Simulation summary

r2SCAN+rVV10 gives the reaction TiI4 → TiI3* + I* at a full inhibitor layer of aniline (bound by aniline → C6H6N* + ½ H2; 4.5 per nm²) on pristine TiN(100) (surface cell area 1.78 nm²) (remark: an unconfirmed saddle) a reacting Ti-I distance at the transition state (shorter of two) of 3.17 Å and a reacting Ti-I distance at the transition state (longer of two) of 3.35 Å.